perovskite barium zirconium trisulfide [Pnma, #62] (+2% biaxial strain in the (100) plane) was studied in PBEsol, where its lowest Γ-point phonon frequency excluding acoustic modes (imaginary reported as negative) equals 46.20 1/cm.